| Formula | System | Method | Remark | Core-level C 1s binding-energy shift (relative to C bonded to 2 H and 2 C in gaseous butanal, 1.52 and 1.52 Å from its heavy neighbours) [eV] |
|---|---|---|---|---|
| α-cristobalite SiO2(101) with 4.9 single silanols per nm² | C atom (in a molecule with no bond to the surface; bonded to 2 H and 2 C; C-C 1.52 Å) of intact adsorbed butanal, coverage 0.61 per nm² | HSE06 ΔSCF on r2SCAN+rVV10 geometries | not checked against measurements; at best metastable, as a reacted form is lower | -0.10 |